Calculations on tetragonal Co$_8$BaP$_4$ in I4/m with DFT (r2SCAN) yield a total magnetic moment per atom of 0.00 μ_B/atom.